Simulation summary

(La, Ta) co-doped rutile TiO2 with 1 La and 1 Ta on Ti sites in 16 formula units (lowest arrangement found, stress-free, space group P1) was studied in r2SCAN+rVV10 (remark: not checked against measurements; the rutile cell is partly reconstructed; the rutile cell can't hold a distortion that may lower it), where its average distance from Ti to its bonded neighbors equals 1.949 Å, its shortest Ti bond length equals 1.834 Å, its effective coordination number (ECN) of titanium equals 5.6, its maximum displacement of titanium atoms from their ideal sites equals 0.24 Å, its average distance from Ta to its bonded neighbors equals 1.980 Å and its shortest Ta bond length equals 1.904 Å. Within DFT-r2SCAN, LiTaO3 (space group R3c) (LiNbO3-type structure, in compression along [2-1-10], other stresses relaxed) (remark: not checked against measurements) is found to have a first-peak true compressive stress of the perfect crystal of 26.3 GPa, an engineering compressive strain at the ideal compressive strength of 15.4 % and a normalised ideal strength σ_id/E of 0.122. Within transition-state theory on PBE0-D3(BJ), the gas-phase reaction SnMe3(OEt) → SnMe3(OH) + C2H4 (remark: not checked against measurements) is found to have a log10(k∞/s⁻¹) at 200 °C of -14.1, a log10(k∞/s⁻¹) at 300 °C of -9.2 and a log10(k∞/s⁻¹) at 400 °C of -5.8. The band of the N-C stretch of CH3 bonded to N (mixed with the skeletal bend at Hf bonded to Ge and three N; N-C stretch of CH2 bonded to C and N; the higher in wavenumber of 2 such; one mode per cell) at the reacting site after the step Ge-H* + Hf(NEtMe)4 → Ge-Hf(NEtMe)3* + HNEtMe on Ge(100)-(2×1), with one H on each dimer atom (1.3 nm² cell) was studied in r2SCAN+rVV10 (remark: not checked against measurements; this method's intensities are noisy on Si and Ge, and weak ones by twofold or more; the product may have lower forms), where its infrared band strength per cell for out-of-plane polarisation equals 5.2 km/mol. An O atom (in C4H11OSi; bonded to C and Si; accepting 2 H bonds from O) of the adsorbed product of the step O-H* + SiMe3(OEt) → O-SiMe2(OEt)* + CH4 on (101)-oriented α-cristobalite SiO2 with a single-silanol surface concentration of 4.9 × 10¹⁴ cm⁻² (coverage 0.61 per nm²) was studied in r2SCAN on r2SCAN+rVV10 geometries (remark: the product may have lower forms), where its ground-state q_Bader(O) equals -1.38 e, its q_Bader(O) with the core hole (hole charge included) equals -0.80 e and its change in adsorbate Bader electron population from the ground state to the core-hole state (overestimates electron transfer) equals 0.12. Ni vacancy migration in fcc nickel (path: a nearest-neighbour hop) was studied in RPBE (remark: this method missed its lab check), where its minimum eigenvalue of ΔP_ij = P_ij(saddle) − ⟨P_ij(ground state)⟩, averaged over orientations, P being the elastic dipole tensor (positive for expansion) equals -0.4 eV, its intermediate principal value of the saddle-point elastic dipole tensor relative to the orientation-averaged ground state (positive = expansive) equals -0.4 eV and its highest principal value of the activation elastic dipole tensor (saddle point minus orientation-averaged ground state, positive for expansion) equals 7.3 eV. Within rev-vdW-DF2, adsorbed NH2 on the Al/Ir-terminated (110) surface of IrAl (1.02 nm² cell) (remark: the surface itself rearranges) is found to have a Φ(θ = 11.7 nm⁻²) of 2.77 eV, a Δq_Bader per adsorbate (mean, negative for electron gain) at 11.7 nm⁻² of -0.61 e, a Φ(θ = 13.7 nm⁻²) of 2.99 eV, a Δq_Bader per adsorbate (mean, negative for electron gain) at 13.7 nm⁻² of -0.65 e, a Φ(θ = 15.6 nm⁻²) of 3.06 eV and a Δq_Bader per adsorbate (mean, negative for electron gain) at 15.6 nm⁻² of -0.65 e. Within HSE06 on r2SCAN geometries, an O atom (bonded to 1 In, 1 Ga and 1 Zn at 1.89 to 2.07 Å) in amorphous 3:1:2 indium-gallium-zinc oxide (defect-free, quenched sample 2) (remark: such values missed their lab check; a learned potential made the glass) is found to have an electric quadrupole coupling constant C_Q of the O-17 nucleus of 4.62 MHz. Within r2SCAN+rVV10, a vacuum-separated HfO2 (011) slab containing 8 cation planes and constructed from the non-centrosymmetric orthorhombic structure (space group Pca2_1) (polar axis c, with 3 H2O taken up on each face and 1 × (H⁺ taken off on the positive face and H⁺ added on the negative face) per 37 Å² cell) (remark: not checked against measurements; some molecules are loosely bound and turn easily; sensitive to the arrangement of H) is found to have a vacuum level offset ΔE_vac (positive polar face minus negative polar face) of -0.09 eV. A Hf atom occupying a Ga lattice site in cubic gallium monoarsenide (charge +1, no free-carrier scattering, 1e20 defects/cm³) was studied in r2SCAN + T-matrix and Boltzmann transport (remark: this method missed its lab check on dopants that give free carriers; the defect's scattering is probably a little low), where its κ_L reduction at 300 K equals 48 % and its defect-induced thermal resistivity at 300 K equals 22 m K/kW. A N-site vacancy in rock-salt titanium(III) nitride was studied in RPBE (remark: not checked against measurements), where its one third of the trace of the isotropic elastic dipole tensor, Tr(P)/3 (positive if the defect expands the lattice) equals -0.5 eV. Si2Cl6 adsorbed on bare NiSi(010), in the setting Pnma, whose b is the shortest axis (coverage 0.89 per nm², intact) was studied in r2SCAN+rVV10 (remark: the thin slab distorts; the surface is metastable, as it has a lower form; at best metastable, as a reacted form is lower in r2SCAN+rVV10), where its surface deformation energy equals 0.06 eV, its deformation energy of the adsorbate equals 0.09 eV, its interaction energy between the deformed adsorbate and the deformed surface equals -0.93 eV and its E_ads,nl (nonlocal dispersion part of the adsorption energy) equals -0.60 eV. Within HSE06 (partly with r2SCAN force constants) + T-matrix and Boltzmann transport, a B interstitial defect in cubic indium monophosphide (space group F-43m) (charge +1, no free-carrier scattering, 1e20 defects/cm³) (remark: the same calculation in r2SCAN missed its lab check on dopants that give free carriers; the defect's scattering is probably a little low) is found to have a κ_lat at 300 K with boundary scattering (L = 20 nm) of 3.68 W m⁻¹ K⁻¹, a κ_lat at 300 K with boundary scattering (L = 100 nm) of 7.22 W m⁻¹ K⁻¹ and a κ_lat at 300 K with boundary scattering (L = 1000 nm) of 12.5 W m⁻¹ K⁻¹. Within DFT-PBEsol, rutile-phase TiO2 containing 2 Y in place of Ti and 1 vacant O site per 8 formula units (lowest arrangement found, (110) film at +2% biaxial strain, space group Imm2, the ideal rutile cell's axes a ≤ b, single domain at 0 K and fixed strain) (remark: the same calculation in r2SCAN+rVV10 missed its lab check; for one orientation of the dopants; undoped rutile TiO2 comes out much too soft) is found to have an average static dielectric constant of 58.6, an out-of-plane ε(0) of 14.3, a static dielectric tensor component ε_aa of 57.3, a b-axis static k value of 57.3 and an ε_c(0) of 61.2. An isolated 1.12 nm thick (111) slab of ruthenium monoaluminide (RuAl) (space group Pm-3m) (13 atomic layers, both faces Al-terminated, with 6.5 Cl atoms/nm² adsorbed in an ordered layer on the top face, 300 K, current along [1-21]) was studied in DFT-r2SCAN (remark: not checked against measurements), where its G_ball/W (ΔE_F = -0.2 eV) equals 12.0 G₀/nm, its G_ball/W (ΔE_F = -0.1 eV) equals 11.9 G₀/nm, its G_ball/W (ΔE_F = +0.1 eV) equals 10.4 G₀/nm and its G_ball/W (ΔE_F = +0.2 eV) equals 9.28 G₀/nm. Within ωB97M-V//ωB97X-D3(BJ), the gas-phase dissociation SeH(NHMe)⁻ (in loosely held pieces) → Se(NHMe)⁻ + H (remark: not checked against measurements) is found to have a dissociation energy (T = 0 K) of 1.76 eV. Within DFT-HSE06, In on Si's site in 4H-SiC (space group P63mc) (on the hexagonal site of Si, net spin 1 μB at charge 0 and 0 μB at charge -1) is found to have an acceptor ionization energy (0/-) of 0.39 eV and a transition level ε(0/-) measured down from the CBM of 2.75 eV. CH3/Cu(111) (0.9 nm² cell) was studied in r2SCAN+rVV10//rev-vdW-DF2, where its average chemisorption or physisorption energy per adsorbate at 1.1 per nm², negative if bound equals -1.69 eV, its average chemisorption or physisorption energy per adsorbate at 3.3 per nm², negative if bound equals -1.69 eV, its average chemisorption or physisorption energy per adsorbate at 4.4 per nm², negative if bound equals -1.69 eV, its average chemisorption or physisorption energy per adsorbate at 5.5 per nm², negative if bound equals -1.65 eV, its average chemisorption or physisorption energy per adsorbate at 6.7 per nm², negative if bound equals -1.63 eV and its average chemisorption or physisorption energy per adsorbate at 7.8 per nm², negative if bound equals -1.60 eV. Within scalar-relativistic r2SCAN, a pair of neutral Pt and Bi atoms in vacuum (lowest electronic state found, spin-unrestricted) is found to have a number of unpaired electrons (n_α − n_β) at r = 1.6 Å of 1, a number of unpaired electrons (n_α − n_β) at r = 1.8 Å of 1, a number of unpaired electrons (n_α − n_β) at r = 2 Å of 1, a number of unpaired electrons (n_α − n_β) at r = 2.2 Å of 1 and a number of unpaired electrons (n_α − n_β) at r = 2.4 Å of 1. Cl substituting for Sc at the coincidence interface of Al3Sc(111) with N-terminated TiN(111) (most stable site, one solute atom per 0.87 nm², matched at 1:4 surface cells, rotated by 0°, TiN strained by -3.4% and -3.4%) was studied in DFT-r2SCAN (remark: an idealized interface, with no sites tried inside the TiN), where its minimum Cl-Al distance from the solute equals 2.37 Å, its minimum Cl-N distance from the solute equals 3.07 Å, its Bader charge on the Cl solute atom equals -1.15 e and its volume of the Voronoi polyhedron around the Cl solute equals 17.0 Å3. Within r2SCAN + T-matrix and Boltzmann transport, a H interstitial defect in bixbyite indium sesquioxide (charge +1, no free-carrier scattering, 1e20 defects/cm³) (remark: this method missed its lab check on dopants that give free carriers; the defect's scattering is probably a little low) is found to have a κ_L reduction at 300 K of 5.0 % and a defect-induced thermal resistivity at 300 K of 3.9 m K/kW. the gas-phase reaction HfCpCl3 + SiH3NHSiH3 → Hf(N(SiH3)2)Cl3 + CpH (second reactant: a molecular model of an imide bridge; surface modeled: silicon nitride) was studied in transition-state theory with Eckart tunneling on ωB97M-V//ωB97X-D3(BJ) (remark: not checked against measurements; another of the model's groups binds in the highest saddle, which may lie too low), where its log₁₀[k_∞(100 °C)/(cm³ molec⁻¹ s⁻¹)] equals -33.8, its log₁₀[k_∞(200 °C)/(cm³ molec⁻¹ s⁻¹)] equals -30.2, its log₁₀[k_∞(300 °C)/(cm³ molec⁻¹ s⁻¹)] equals -27.8 and its log₁₀[k_∞(400 °C)/(cm³ molec⁻¹ s⁻¹)] equals -26.1. Within ωB97M-V//ωB97X-D3(BJ), gaseous SiH(OH)2 (name: hydridodihydroxosilicon) is found to have a contribution of silicon 3p atomic orbitals to the molecular orbital that loses an electron on vertical ionization of 44 %, a contribution of oxygen 2p atomic orbitals to the molecular orbital that loses an electron on vertical ionization of 20 %, a contribution of silicon 3s atomic orbitals to the molecular orbital that loses an electron on vertical ionization of 20 %, a contribution of hydrogen 1s atomic orbitals to the molecular orbital that loses an electron on vertical ionization of 9 %, a proportion of the orbital losing an electron on vertical ionization that is not described by the free atoms' occupied shells of 6 % and a r.m.s. radius of the orbital that loses an electron on vertical ionisation of 1.6 Å. C out-diffusion at the Mo(110) surface (1.8 C atoms/nm², from its most stable site up to 2.15 Å deep to that on the surface) was studied in r2SCAN+rVV10 + harmonic transition-state theory on rescaled rev-vdW-DF2 geometries and vibrations, where its lg(k/s⁻¹) at 200 °C equals 1.7, its lg(k/s⁻¹) at 300 °C equals 3.7 and its lg(k/s⁻¹) at 400 °C equals 5.1.